First-principles data

When Ti6C (space group P-31m) is calculated with r²SCAN, the N(E) within ~0.2 eV of E_F is 0.730 states/eV per atom.